Compound	Symmetry	Functional	Result
Pd₄Sr₃Ge₂	C2/m, no. 12	DFT-r2SCAN	unscreened free-carrier plasma energy ħω_p 3.22 eV; lowest principal unscreened plasma frequency 1.75 eV; lowest-energy plasmon 10.91 eV; percentage of solar radiation absorbed by an opaque slab 47 %; fraction of daylight transmitted by a 10-nm-thick film 39 %; energy width ΔE of the hyperbolic window 0.00 eV
SnGaPd₄Mg₂	R3̄m, no. 166	DFT-r2SCAN	volume 16 Å3/atom
MnK₂Cl₂F₄	I4/mmm, no. 139	r²SCAN+U	effective density of states for holes at T = 300 K 5e+20 cm^-3; splitting between the top valence band and the next same-spin band 0.00 eV; magnitude of the VBM offset between spin channels 0.07 eV
Sr7Pd4O15	Pc	r²SCAN shifted to the HSE06 gap	calculated E_onset − Eg 0.07 eV; direct absorption edge (α = 10 μm⁻¹) 3.04 eV; direct absorption coefficient at 589 nm 0.00 per μm; η_max of an ideal 0.5 μm thick solar cell (direct transitions only) 8.0 %
Rh₂BaB₂N	I4/mmm, no. 139	DFT-r2SCAN	lightness in the CIE L*a*b* color space 72; a* (CIELAB colour) -2; yellowness (b*) -5; C* (CIELAB color) 6
Cu₂Ir₇La₃	R3̄m, no. 166	DFT-r2SCAN	interband imaginary permittivity ε″ at 3 eV 15; interband imaginary permittivity ε″ at 5 eV 8.4
Ga₂TiSc	P4/mmm, no. 123	DFT-r2SCAN	real dielectric function ε1(633 nm) 1.9; imaginary part of the relative permittivity at 633 nm 15
LiCuNp2O2Se2	P-4m2	r²SCAN shifted to the HSE06 gap	RI at 589 nm (polarization ⊥ c) 2.94; refractive index nc at 589 nm 2.73
SnTeI₆	C2/m, no. 12	r²SCAN+rVV10	formation enthalpy -0.2 eV per atom
C20H14BrClN2O2	P-1	r²SCAN+rVV10	electron effective mass along a direction 13° from [11̄0] 33 m₀; electron effective mass me* at 21° from a 40 m₀
InPd₂Mg₂	P4/mbm, no. 127	DFT-r2SCAN	DOS at EF 0.38 per eV per atom
BiMg₃	I4/mmm, no. 139	DFT-r2SCAN	unscreened free-carrier plasma energy ħω_p 7.08 eV; lowest principal unscreened plasma frequency 6.57 eV; lowest-energy plasmon 12.21 eV; plasmonic quality factor −ε1/ε2 at 633 nm 0.52; percentage of solar radiation absorbed by an opaque slab 27 %; fraction of daylight transmitted by a 10-nm-thick film 18 %
InPt₆Sc₅	Immm, no. 71	DFT-r2SCAN	3d orbital population per Sc atom (occupied states) 1.8; normalized first moment of the occupied Sc 3d projected density of states about EF -3.08 eV; 5d orbital population per Pt atom (occupied states) 9.0; normalized first moment of the occupied Pt 5d projected density of states about EF -3.68 eV; 5s orbital population per In atom (occupied states) 1.2; normalized first moment of the occupied In 5s projected density of states about EF -6.38 eV
ZrPd2Si2	Cmc21	DFT-r2SCAN	DOS at EF 0.36 per eV per atom
AgBa₆Se₂I₃	C2/m, no. 12	r²SCAN+rVV10	density of states at the Fermi level with spin-orbit coupling 0.30 per eV per atom
monazite-type lanthanum chromate(V)	-	r²SCAN+U	DOS effective mass md* of the conduction band 6.2 m₀; effective density of states in the conduction band at 300 K 3.9e+20 cm^-3; energy separation to the next conduction band of the same spin 0.00 eV; E_CBM(opposite spin) − E_CBM 0.90 eV; mh* 9.8 m₀; hole DOS effective mass 10 m₀